DFT results

At the r²SCAN-D4//ωB97X-D3(BJ) level, the gas-phase dissociative electron attachment e⁻ + SiCl3(Me-amd) → SiCl3 + Me-amd⁻ (Me-amd: N,N'-dimethylacetamidinato) (remark: not checked against measurements) shows a reaction threshold energy from thermochemistry at 0 K of 2.41 eV.
At the PBEsol level, cleavage fracture on a (0001) plane decorated with Ti_Co substitutional defects in cobalt in P6₃/mmc, No. 194 (4.78 Ti atoms/nm² (1 per 4 primitive surface cells), charge-neutral supercell, cleaved between atomic layers 1.98 Å apart) (remark: this method missed its lab check) shows a change in relaxed work of separation per Ti atom (bulk-to-surface segregation energy, negative if embrittling) of -0.14 eV and a relative change in relaxed cleavage energy compared with the pristine crystal of -2.2 %.
At the optB88-vdW//rev-vdW-DF2 level, the reaction Al(N(CH3)2)2(CH3)* → Al(N(CH3)2)(CH3)* + N(CH3)2* on Al-terminated Al3Ti(110) (remark: this method puts whole depositions too far uphill) shows an energy of reaction with all species adsorbed separately of 0.02 eV.
According to r²SCAN on HSE06 geometries, silicon-site copper in sinoite (disilicon dinitride oxide) (charge -2, spin 1/2, about C1 symmetry, nucleus: Si with 1 O at 1.64 Å and 3 N at 1.65 to 1.74 Å, 2.93 Å from the atom with the most spin) has a spin-up minus spin-down electron count in the atom's Voronoi cell of 0.004 electrons.